Compound  Case  Method  Minimum Sb–OH Wiberg bond order  Maximum Sb–OH Wiberg bond index
aqueous [Sb(OH)4]⁻  seesaw, singlet  ωB97M-V/SMD//B3LYP-D4 with no outer waters  0.46  0.63